Computed values

At the r2SCAN+rVV10 level, HgTlRbS2 [P2/c] shows an effective mass of electrons of 0.40 m₀.
According to HISS, BiIn2Ni4Ti4Sb [I-4] has a volume of 17.0 Å³/atom.